Zr6PtSb2 (P-62m), +3.6% biaxial strain in the (11-20) plane / rev-vdW-DF2 / density of states within about 0.2 eV of the Fermi energy: 0.814 states/eV per atom / strain energy: 31.48 meV per atom / mean in-plane stress σ_∥ (positive = tensile): 6.125 GPa
ZnPd2Cu (Fm-3m), -1.6% biaxial strain in the (110) plane / GGA-PBEsol / density of states within about 0.2 eV of the Fermi energy: 0.171 states/eV per atom / ⟨v_F⟩: 9.623 10⁵ m/s / strain energy: 7.138 meV per atom / mean in-plane stress σ_∥ (positive = tensile): -5.556 GPa
MgLu2C2 (P-3m1) / r²SCAN / density of states within about 0.2 eV of the Fermi energy: 0.039 states/eV per atom
HfZrPtTe6 (P3m1) / r2SCAN-L / density of states within about 0.2 eV of the Fermi energy: 0.238 states/eV per atom
Hf3TaC (Pm-3m) / r2SCAN+D3(BJ)+SOC / density of states within about 0.2 eV of the Fermi energy: 0.926 states/eV per atom
LaAgIn5 (P4/mmm) / r²SCAN / density of states within about 0.2 eV of the Fermi energy: 0.434 states/eV per atom
CrB-type NiB / SCAN / density of states within about 0.2 eV of the Fermi energy: 0.272 states/eV per atom / ⟨v_F⟩: 4.822 10⁵ m/s
Sc2AsTe (P63/mmc), -2% biaxial strain in the (0001) plane / r2SCAN+D3(BJ)-ATM / density of states within about 0.2 eV of the Fermi energy: 0.502 states/eV per atom / strain energy: 8.272 meV per atom / mean in-plane stress σ_∥ (positive = tensile): -3.052 GPa
CuPtAl2 (Pmmm) / mBEEF / density of states within about 0.2 eV of the Fermi energy: 0.250 states/eV per atom / ⟨v_F⟩: 8.735 10⁵ m/s
AuIn (Pnma) / GGA-PBEsol / density of states within about 0.2 eV of the Fermi energy: 0.296 states/eV per atom
TiAgAu (I4mm) / GGA-PBEsol / density of states within about 0.2 eV of the Fermi energy: 0.605 states/eV per atom / ⟨v_F⟩: 2.135 10⁵ m/s / spin polarization near E_F: 29.04 % / stiffness matrix element C11: 162.1 GPa / stiffness matrix element C12: 176.7 GPa / stiffness matrix element C13: 112.8 GPa
SrCd2Si2 (I4/mmm) / MS-B86bl / density of states within about 0.2 eV of the Fermi energy: 0.224 states/eV per atom
Ta2Se (P4/nmm), +3% biaxial strain in the (001) plane / rVV10 / density of states within about 0.2 eV of the Fermi energy: 0.589 states/eV per atom / strain energy: 31.00 meV per atom / mean in-plane stress σ_∥ (positive = tensile): 8.399 GPa
TiSeTe (C2/m) / N12 / density of states within about 0.2 eV of the Fermi energy: 0.378 states/eV per atom
Ti3Ga (Pmmn) / r2SCAN+SOC / density of states within about 0.2 eV of the Fermi energy: 0.762 states/eV per atom
HfTiMo2 (P4/mmm) / HSE / density of states within about 0.2 eV of the Fermi energy: 1.019 states/eV per atom / ⟨v_F⟩: 4.611 10⁵ m/s
Cr2InB2 (Cmmm) / r²SCAN / density of states within about 0.2 eV of the Fermi energy: 0.704 states/eV per atom
Ga4N3As (P3m1), +3% biaxial strain in the (10-10) plane, other dimensions held / r²SCAN / density of states within about 0.2 eV of the Fermi energy: 0.094 states/eV per atom / mean in-plane stress σ_∥ (positive = tensile): 8.448 GPa
Sc4S (R-3m), at 2 GPa / MS1 / density of states within about 0.2 eV of the Fermi energy: 1.214 states/eV per atom
Mg2CuSn (P4/mmm) / HSE (remark: doubtful: it relaxed to a cell whose proportions differ from the given one's by over 8%) / density of states within about 0.2 eV of the Fermi energy: 0.318 states/eV per atom / ⟨v_F⟩: 11.57 10⁵ m/s / stiffness matrix element C11: 75.89 GPa / stiffness matrix element C12: 33.96 GPa / stiffness matrix element C13: 57.04 GPa / stiffness matrix element C33: 48.87 GPa
AgGeSiP3 (Cm) / r2SCAN+rVV10 / density of states within about 0.2 eV of the Fermi energy: 0.055 states/eV per atom
Ga3InNAs3 (Amm2) / BEEF-vdW / density of states within about 0.2 eV of the Fermi energy: 0.249 states/eV per atom
Li2Hg2PSb (R3m) / TM / density of states within about 0.2 eV of the Fermi energy: 0.069 states/eV per atom
orthorhombic NiGe (Pnma), +2% uniaxial strain along [001] / LDA / density of states within about 0.2 eV of the Fermi energy: 0.314 states/eV per atom / strain energy: 1.725 meV per atom / uniaxial normal stress (compression negative): 2.142 GPa